Q: What does rev-vdW-DF2 give for the reaction NiCp(NO)* → Ni(cyclo[CCHCHCHCH])(NO)* + H* on Al-terminated Ni2Al3(10-11) (remark: this method missed its lab check; it probably has a faster way to split; only an estimate, as no saddle converged; further bonds break past the saddle)?
A: The activation barrier from the adsorbed reactant is 0.44 eV and the energy of the transition state relative to the gas-phase reactant is -2.81 eV.